First-principles data

With DFT (r2SCAN), we obtain for RbVWO₆ (P312) an occupation n_2p per O atom of 4.8 and a normalized first moment of the occupied O 2p projected density of states about the VBM of -2.25 eV.
Calculations on Y₂Mn₄Ga₃C₃ (C2) with DFT (r2SCAN) yield a magnetization of 0.14 T and a DOS spin polarization at EF of 8 %.
Calculations on Sc₄Sb₃ (I4̄3d) with DFT (r2SCAN) yield a Bader partial charge averaged over Sc sites of 1.40 e and a Bader partial charge averaged over Sb sites of -1.87 e.
With r2SCAN+rVV10, we obtain for K(NH3)OH (C2/m) an E_form of -0.83 eV per atom.
Calculations on BaAg (Cmcm) with DFT (r2SCAN) yield an elastic tensor component C44 of 14.5 GPa, an elastic tensor component C55 of 12.4 GPa and an elastic tensor component C66 of 12.1 GPa.
Calculations on Ba₄MgIn₃ (P4/mmm) with DFT (r2SCAN) yield an elastic tensor component C11 of 46.3 GPa, an elastic tensor component C12 of 2.8 GPa, an elastic tensor component C13 of 16.0 GPa, an elastic tensor component C33 of 30.6 GPa, an elastic tensor component C44 of 21.8 GPa and an elastic tensor component C66 of 8.0 GPa.
With DFT (r2SCAN), we obtain for ordered Ba₀.₅Sr₀.₅Pt (P6̄m2) an E_form of -0.88 eV per atom.
With r2SCAN+rVV10, we obtain for NiTeSe (P3m1) a nearest-neighbour bond length d(Ni–Se) of 2.43 Å and a nearest-neighbour bond length d(Ni–Te) of 2.53 Å.